Calculated properties

a Ga vacancy near the interface of an Al₂SiO₅ layer on a GaN(0001) substrate (0.8 Å inside GaN from its Ga-polar (0001) interface with Al₂SiO₅ (interface 1), bonded to 3 N and 1 O) was studied in HSE06 (remark: one site in one model; this method missed its lab check; includes rebonding), where its vertical level above valence band of GaN (charge -1 to -2) equals 2.65 eV, its relaxation energy after the vertical transition (charge -1 to -2) equals 0.78 eV, its vertical level above valence band of GaN (charge -2 to -1) equals 1.29 eV, its relaxation energy after the vertical transition (charge -2 to -1) equals 0.58 eV and its mass-weighted displacement ΔQ between the charge states (-1/-2) equals 5.6 amu^½ Å.